SrHfBr₆ in C2/m, No. 12
functional: r²SCAN+rVV10
principal EFG component Vzz at the Sr site: -3.97 ×10²¹ V/m²
electric field gradient asymmetry η at the strontium nucleus: 0.07
absolute value of the nuclear quadrupole coupling constant of strontium: 29.3 MHz
highest nuclear quadrupole resonance frequency of strontium: 4.87 MHz
principal EFG component Vzz at the Hf site: 1.64 ×10²¹ V/m²
electric field gradient asymmetry η at the hafnium nucleus: 0.58

Cu₁₅Zn₄Ge in P4/mmm, No. 123
functional: DFT-r2SCAN
principal EFG component Vzz at the Ge site: 0.70 ×10²¹ V/m²
electric field gradient asymmetry η at the germanium nucleus: 0.00
absolute value of the nuclear quadrupole coupling constant of germanium: 3.30 MHz
highest nuclear quadrupole resonance frequency of germanium: 0.550 MHz

Y₂RuPdGa₄ in Amm2, No. 38
functional: DFT-r2SCAN
principal EFG component Vzz at the Ru site: -2.43 ×10²¹ V/m²
electric field gradient asymmetry η at the ruthenium nucleus: 0.14
absolute value of the nuclear quadrupole coupling constant of ruthenium: 27.1 MHz
highest nuclear quadrupole resonance frequency of ruthenium: 8.08 MHz
principal EFG component Vzz at the Pd site: 6.69 ×10²¹ V/m²
electric field gradient asymmetry η at the palladium nucleus: 0.64

NaSrScCl₆ in P-31c, No. 163
functional: r²SCAN+rVV10
principal EFG component Vzz at the Na site: 0.163 ×10²¹ V/m²
electric field gradient asymmetry η at the sodium nucleus: 0.00
absolute value of the nuclear quadrupole coupling constant of sodium: 0.410 MHz
highest nuclear quadrupole resonance frequency of sodium: 0.205 MHz
principal EFG component Vzz at the Sr site: 3.53 ×10²¹ V/m²
electric field gradient asymmetry η at the strontium nucleus: 0.00

NiPdZn₂ in P4/mmm, No. 123
functional: DFT-r2SCAN
principal EFG component Vzz at the Ni site: -0.35 ×10²¹ V/m²
electric field gradient asymmetry η at the nickel nucleus: 0.00
absolute value of the nuclear quadrupole coupling constant of nickel: 1.36 MHz
highest nuclear quadrupole resonance frequency of nickel: 0.679 MHz
principal EFG component Vzz at the Pd site: 5.17 ×10²¹ V/m²
electric field gradient asymmetry η at the palladium nucleus: 0.00

K₂Ag₂PuS₄ in C2/m, No. 12
functional: DFT-r2SCAN
principal EFG component Vzz at the K site: -0.86 ×10²¹ V/m²
electric field gradient asymmetry η at the potassium nucleus: 0.01
absolute value of the nuclear quadrupole coupling constant of potassium: 1.25 MHz
highest nuclear quadrupole resonance frequency of potassium: 0.624 MHz
principal EFG component Vzz at the Ag site: 1.36 ×10²¹ V/m²
electric field gradient asymmetry η at the silver nucleus: 0.06

La₂Pd₁₅Ag₂ in R-3m, No. 166
functional: DFT-r2SCAN
principal EFG component Vzz at the La site: 7.23 ×10²¹ V/m²
electric field gradient asymmetry η at the lanthanum nucleus: 0.00
absolute value of the nuclear quadrupole coupling constant of lanthanum: 36.0 MHz
highest nuclear quadrupole resonance frequency of lanthanum: 7.72 MHz
principal EFG component Vzz at the Ag site: 6.29 ×10²¹ V/m²
electric field gradient asymmetry η at the silver nucleus: 0.00

olivine-type Mn₂SiS₄
functional: DFT-r2SCAN
principal EFG component Vzz at the Si site: -0.88 ×10²¹ V/m²
electric field gradient asymmetry η at the silicon nucleus: 0.39

LaMgZnGa₂ in I-4m2, No. 119
functional: DFT-r2SCAN
principal EFG component Vzz at the Ga site: -2.67 ×10²¹ V/m²
electric field gradient asymmetry η at the gallium nucleus: 0.15
absolute value of the nuclear quadrupole coupling constant of gallium: 11.0 MHz
highest nuclear quadrupole resonance frequency of gallium: 5.54 MHz

NOCl in P2₁/c, No. 14
functional: r²SCAN+rVV10
principal EFG component Vzz at the N site: -11.2 ×10²¹ V/m²
electric field gradient asymmetry η at the nitrogen nucleus: 0.11
absolute value of the nuclear quadrupole coupling constant of nitrogen: 5.54 MHz
highest nuclear quadrupole resonance frequency of nitrogen: 4.30 MHz
principal EFG component Vzz at the Cl site: -11.5 ×10²¹ V/m²
electric field gradient asymmetry η at the chlorine nucleus: 0.75

AuCl in P4₂/ncm, No. 138
functional: r²SCAN+rVV10
principal EFG component Vzz at the Cl site: -19.0 ×10²¹ V/m²
electric field gradient asymmetry η at the chlorine nucleus: 0.40
absolute value of the nuclear quadrupole coupling constant of chlorine: 37.5 MHz
highest nuclear quadrupole resonance frequency of chlorine: 19.2 MHz

V2Cr3Ge in P63/mmc
functional: DFT-r2SCAN
principal EFG component Vzz at the V site: -1.96 ×10²¹ V/m²
electric field gradient asymmetry η at the vanadium nucleus: 0.00
absolute value of the nuclear quadrupole coupling constant of vanadium: 2.47 MHz
highest nuclear quadrupole resonance frequency of vanadium: 0.529 MHz
principal EFG component Vzz at the Cr site: 4.93 ×10²¹ V/m²
electric field gradient asymmetry η at the chromium nucleus: 0.81